Formula & Symmetry & Case & Functional & Remark & Result \\
\hline
InGa3N4 & P3m1 & N on Ga's site, site 1b at 1/3 2/3 0.74 & HSE & further charges may be stable & double donor level (2+/+) above E$_v$ 1.11 eV; double donor level (2+/+) below E$_c$ 0.75 eV; donor level (+/0) above E$_v$ 1.18 eV; donor level (+/0) below E$_c$ 0.68 eV \\
Ge1 Mg2 N4 Sn1 & Pmn2$_1$ & Al$_{Mg}$ & r²SCAN with HSE06 band edges & - & donor level (+/0) above E$_v$ 2.70 eV; donor level (+/0) below E$_c$ 0.03 eV \\
(10$\bar{1}$1) Ca2 Mn1 Pt3 surface & R$\bar{3}$m & terminated by Pt over Ca and, on the other side, terminated by Ca over MnPt$_2$ & r²SCAN & - & average surface formation energy 1.33 J m-2; mean tensile surface stress averaged over in-plane directions 1.7 N/m \\
(101) orthorhombic plumbous chloride surface & - & terminated by Cl over Pb, from the bulk band edges & r²SCAN+rVV10 & - & E$_{vac}$ − E$_{VBM}$ 7.32 eV \\
Cr1 Nd1 S3 & Pnma & neutral v$_{Nd}$, Nd-rich & r²SCAN & - & defect formation energy without geometry optimisation 7.56 eV \\
(110) normal spinel magnesium indate surface & - & terminated by a half layer of InO$_2$ over MgInO$_2$ & r²SCAN & - & position of filled surface states above the valence band edge 0.74 eV; half the trace of the surface stress tensor (tensile positive) -0.4 N/m \\
Mo4 Nb1 W5 & P4/mmm & neutral v$_{Mo}$, site 2g at 0 0 0.2, Mo-rich & r²SCAN & ends as W on Mo's site beside a vacancy of W & defect formation energy 3.39 eV \\
Mo1 O12 Sc6 & R$\bar{3}$ & Mo$_{i}$, in the growth that favours it most & r²SCAN with HSE06 band edges & further charges may be stable & formation energy E$_f$ of the defect with charge +6 for a Fermi level at the top of the valence band -12.30 eV; formation energy E$_f$ of the defect with charge +5 for a Fermi level at the top of the valence band -10.31 eV; formation energy E$_f$ of the defect with charge +4 for a Fermi level at the top of the valence band -8.21 eV; formation energy E$_f$ of the defect with charge +3 for a Fermi level at the top of the valence band -5.60 eV; formation energy E$_f$ of the defect with charge +2 for a Fermi level at the top of the valence band -2.27 eV \\
(11$\bar{1}$) Rb$_2$C$_6$O$_4$Br$_2$·2H$_2$O surface & P2$_1$/c & terminated by Br (out of BrH) over a half layer of Rb$_2$O$_2$, H (out of BrH) and OH & r²SCAN+rVV10 & - & shift of the outer Br atoms toward the vacuum, relative to the slab midplane -0.01 Å \\
Fe2Co3Ge & P-3m1 & (01-12) surface, ending in Fe2Co3Ge over Fe2Co3Ge & r²SCAN & - & local magnetic moment of the topmost Fe atoms 3.16 μB; local magnetic moment of the topmost Co atoms 1.74 μB \\
Cd3BeTe4 & I-42m & Cd on Te's site & r²SCAN+rVV10 with HSE06 band edges & - & no. of unpaired e⁻ (charge +2) 0.00; no. of unpaired e⁻ (charge +1) 1; no. of unpaired e⁻ (charge 0) 0.00; no. of unpaired e⁻ (charge -1) 1; no. of unpaired e⁻ (charge -2) 0.00 \\
VCrWO$_6$ & P4$_2$/mnm & disordered solid solution & r²SCAN+U & - & ΔE$_f$ -2.37 eV per atom \\
(101) C$_{11}$H$_{18}$CdO$_{10}$ surface & P$\bar{1}$ & terminated by H (out of H$_3$O) over H$_2$O (out of H$_3$O) and O, from the bulk band edges & HSE & - & CBM depth below vacuum 1.07 eV \\
Cl1 F6 Na3 Sn2 & R$\bar{3}$c & v$_{Na}$, site 12c at 0 0 0.18 & r²SCAN with HSE06 band edges & - & acceptor level (0/-) above E$_v$ 1.66 eV; acceptor level (0/-) below E$_c$ 2.57 eV \\
Br1 Pu1 S1 & Pmmn & - & HSE & - & computed monolayer band gap 2.67 eV \\
Na2AuSb & Cmcm & Ca on Na's site & HSE & further charges may be stable & donor level (+/0) above E$_v$ 0.67 eV; donor level (+/0) below E$_c$ 0.00 eV \\